DFT results

Task: estimate the GGA-PBEsol result for IrPd2NiGe4 (Pm).
Answer: mean distance from the Ir site to its 10 nearest neighbours 2.691 Å

Task: estimate the GGA-PBEsol result for monoclinic Ge2IrNi2PdSi2 (Pm, no. 6).
Answer: mean distance from the Ir site to its 10 nearest neighbours 2.605 Å